## Sc<sub>3</sub>NiSi<sub>3</sub> (C2/m, #12)
DFT-r2SCAN results
average volume per atom: 16.7 A^3/atom

## Th4UC5 (I4/m)
DFT-r2SCAN results
E<sub>form</sub>: -0.39 eV/atom